First-principles data

C6H18Cl4P2Si (P2_1/c) | HSE06+D3 | min. H–1NN distance 1.087 Å | first-shell H bond distance (max.) 1.092 Å